DFT results

trigonal Mg2CdAs2 (space group P3m1) was studied in r2SCAN shifted to the HSE06 gap, where its calculated energy difference ΔE (absorption onset minus band gap) equals 0.15 eV, its lowest photon energy with direct absorption coefficient α_dir ≥ 10 μm⁻¹ equals 2.23 eV, its linear absorption coefficient (direct transitions, 589 nm) equals 5.3 per μm and its η_max of an ideal 0.5 μm thick solar cell (direct transitions only) equals 26.9 %.

orthorhombic Cs2PbI3Cl (space group Immm) was studied in r2SCAN shifted to the HSE06 gap + spin-orbit coupling, where its calculated energy difference ΔE (absorption onset minus band gap) equals 0.00 eV, its lowest photon energy with direct absorption coefficient α_dir ≥ 10 μm⁻¹ equals 2.77 eV, its linear absorption coefficient (direct transitions, 589 nm) equals 5.7 per μm and its η_max of an ideal 0.5 μm thick solar cell (direct transitions only) equals 27.8 %.